Calculated properties

Crystal, Functional, Remark, "G_ads (harmonic), 10 Pa, 200 °C [eV]", "G_ads (harmonic), 10 Pa, 300 °C [eV]", "G_ads (harmonic), 10 Pa, 400 °C [eV]"
SiH2F2 adsorbed on Mo/Si-terminated tetragonal MoSi2(110), optB88-vdW//rev-vdW-DF2, the same calculation in rev-vdW-DF2 missed its lab check on binding energies, 0.04, 0.29, 0.54
MoO₂I₂ on the (110) surface of molybdenum, RPBE//rev-vdW-DF2, the same calculation in rev-vdW-DF2 missed its lab check on binding energies, -2.53, -2.23, -1.93